| Compound | Symmetry | System | experimental value | Method | Remark | Result |
|---|---|---|---|---|---|---|
| Mo-Tc compound MoTc | Pm-3m, #221 | - | - | r2SCAN | - | calculated density 10.73 g/cm^3; E_compound − E_competing phases 70 meV atom⁻¹; E_coh 5.87 eV/atom; electronic density of states at the Fermi level N(EF) 1.12 per eV per atom |
| molybdenum technetium rhodium silicide (MoTc3Rh2Si6) | P3, #143 | - | - | r2SCAN | - | total magnetic moment per atom 0.00 μB/atom |
| LiInF4 | I41/a | temperature: 300 | - | Boltzmann equation in PET-MAD, on a structure that the potential relaxed and DFT didn't | - | mean lattice thermal conductivity κL at 300 K (BTE, machine learning potential) 3.67 W m-1 K-1; κph at 300 K along the most thermally conductive direction, from the BTE using a machine learning potential (MLP) 3.70 W m-1 K-1; lattice thermal conductivity along the least conductive direction at 300 K (BTE, machine-learned potential) 3.65 W m-1 K-1; lattice thermal conductivity anisotropy ratio κ_max/κ_min at 300 K (BTE, machine-learned potential) 1.01; mean lattice contribution to the thermal conductivity at 300 K with all elements monoisotopic (Boltzmann equation, machine-learnt potential) 3.68 W m-1 K-1; mean ratio of phonon linewidth to phonon frequency at 300 K from the Boltzmann equation with MLIP force constants 3.95 % |
| Ca4ZrTi3Si4O20 | P-1, #2 | - | - | PBE0 | - | electronic dielectric constant 3.62; minimum optical phonon frequency at q = 0 69 1/cm; highest Γ-point phonon frequency including LO–TO splitting 1028 1/cm |
| Zr6C2ON2 | C2/m, #12 | spin-orbit: if heavy | - | r2SCAN | - | r2SCAN resistivity of a square wire of width 8 nm at 300 K, including any spin-orbit correction 46.2 μΩ cm |
| Li3Mn4FeNi3CuGe4 | P-43m, #215 | - | - | r2SCAN | - | modulus of elasticity in shear 59 GPa; Young's modulus (Y) 149 GPa |
| Sr7Mn4O15 | P21/c | temperature: 300, mass of: Sr, mass: 137.3 | - | Boltzmann equation in r2SCAN+U, with Sr's mass set to 137.3 | without scattering by spins | lattice thermal conductivity along the b axis at 300 K (BTE, r2SCAN+U) with the atomic mass of one element modified 1.46 W m-1 K-1; κph ∥ c (300 K, phonon BTE, r2SCAN+U, mass of one atomic species changed) 1.54 W m-1 K-1 |
| lanthanum copper oxide (LaCu2O4) | Cmmm, #65 | (1 0 2) surface | - | r2SCAN | - | work function 4.59 eV |
| sodium bismuth selenide (NaBiSe2) | I41/amd, #141 | - | - | HSE06 | - | calculated minimum vertical gap between the valence and conduction bands 1.05 eV |
| CsGaS2-mC16 | C2/c | - | - | HSE06 | - | calculated band-gap energy 4.42 eV |
| AgPb2Mg2V3O12 | I41/acd, #142 | - | - | r2SCAN+U | - | total magnetic moment per atom 0.00 μB/atom |
| orthorhombic PbZrO3 | - | - | - | r2SCAN | - | modulus of elasticity in shear 69 GPa; Young's modulus (Y) 176 GPa |
| calcium aluminum antimonide (Ca3Al2Sb4) | I-42d, #122 | - | - | HSE06 | - | volume per atom 28.7 Å³/atom |
| Y-Mg-Zr compound YMg4Zr4 | I4/mmm, #139 | - | - | r2SCAN | - | enthalpy of formation 0.00 eV/atom |
| Ni-Al compound NiAl4 | Imma, #74 | - | - | r2SCAN | - | total magnetic moment per atom 0.00 μB/atom |
| yttrium zirconium niobium boride (YZrNbB6) | R3m, #160 | - | - | phonons alone in r2SCAN, at 300 K | - | electronic mean free path ℓ at T = 300 K calculated with r²SCAN 35.0 nm |
| Rh-Ir compound Rh2Ir | Immm, #71 | - | - | r2SCAN, from the Fermi surface | - | mean plasma frequency 8.41 eV |
| Zr3Al2 | P42/mnm | - | - | PBEsol | - | bulk modulus B0 112 GPa |
| SnWO4 | Pnna | temperature: 900, bands: hse06, carriers: electrons, doping: 19 | - | AMSET without the carriers' screening of phonons (r2SCAN's bands fitted to HSE06's, with spin-orbit coupling) | - | thermoelectric power from AMSET for 10¹⁹ electrons/cm³ at 900 K -509 μV/K; maximum n-type power factor at 900 K (AMSET) 3.2 μW/(cm K²); n-type PF_max at 900 K (AMSET, best axis) 6.2 μW/(cm K²); n-type power factor anisotropy at 900 K (AMSET, best-axis peak over worst-axis value at the same doping) 50.1; ZT at optimal n-type doping (T = 900 K, assumed κL) 0.25 |
| TlCoPO4 | P21 | - | - | r2SCAN+U | the magnetic order is undecided | maximum local magnetic moment 2.52 Bohr magnetons; net magnetization 0.00 T; min(E_non-FM) − EFM -1 meV per magnetic atom |
| double perovskite Sr2AlTaO6 | Fm-3m, #225 | temperature: 300, mass of: Sr, mass: 152.0 | - | Boltzmann equation in the hybrid HSE06, with Sr's mass set to 152 | - | proportion of lattice thermal conductivity due to interband phonon tunnelling at 300 K (Boltzmann transport, HSE06, modified mass for one element) 6.78 %; four-phonon scattering fraction for heat-carrying phonons at 300 K (BTE, HSE06, one element's mass changed) 12.5 %; median mean free path for heat conduction at 300 K from the phonon Boltzmann equation with HSE06 and a modified mass for one element 5.9 nm; a-axis phonon thermal conductivity κph at T = 300 K from HSE06 Boltzmann transport with one element's mass artificially changed 8.61 W m-1 K-1; κph,b (300 K, HSE06 BTE, modified mass for one atomic species) 8.61 W m-1 K-1; lattice thermal conductivity along the c axis at 300 K (BTE, HSE06) with the atomic mass of one element altered 8.61 W m-1 K-1 |
| Ge3SiO8 | C2/m | - | - | r2SCAN | - | modulus of elasticity in shear 165 GPa; Young's modulus (Y) 410 GPa |
| cubic pyrochlore Bi2Ti2O7 | - | - | - | HSE06 | without LO-TO splitting | highest optical phonon frequency at Γ 757 1/cm |
| scandium nickel boride (Sc4NiB6) | Cmmm, #65 | spin-orbit: if heavy | - | phonons alone in r2SCAN, at 300 K | - | ρph(300 K) from r2SCAN with any SOC correction 14.80 μΩ cm; conduction-electron mean free path at 300 K calculated with r2SCAN plus any correction for spin-orbit interaction 8.9 nm |
| barium tantalum oxide (BaTa2O6) | Fm-3m, #225 | - | - | G₀W₀@r2SCAN (with r2SCAN's spin-orbit coupling added) | - | calculated G0W0+SOC direct band gap 3.54 eV; calculated energy difference between the lowest direct and fundamental quasiparticle gaps (G₀W₀ including spin–orbit coupling) 0.00 eV |
| In3SnO6 | Cmc21 | - | - | r2SCAN | - | total magnetic moment per atom 0.00 μB/atom |
| Ba2Si5N8 | Pmn21, #31 | temperature: 300 | - | Boltzmann equation in r2SCAN | - | average phonon broadening relative to mode frequency at 300 K from the BTE with the r2SCAN functional 0.74 %; relative coherence contribution to the lattice thermal conductivity at 300 K (BTE, r2SCAN) 4.63 % |
| barium thorium iridium germanide (BaThIr4Ge4) | P4/mmm, #123 | - | - | Meep, on r2SCAN | - | photomask dense-line image contrast 96.9 %; mask's best-focus shift between two pitches 5.6 nm |
| silver uranium sulfide (AgUS3) | R3c, #161 | - | - | r2SCAN | - | volume per atom 23.2 Å³/atom |
| SrPb4Te5 | R-3m | - | - | r2SCAN+rVV10 | - | enthalpy of formation -0.79 eV/atom |
| Ba3Sn2O5S2 | P4/mmm | - | - | r2SCAN+rVV10 | - | modulus of elasticity in shear 53 GPa; Young's modulus (Y) 133 GPa |
| As2O3 | P21, #4 | - | As2O3 (monoclinic, P21/c): band gap 4.0 eV | r2SCAN+D4 | - | calculated minimum vertical gap between the valence and conduction bands 3.97 eV |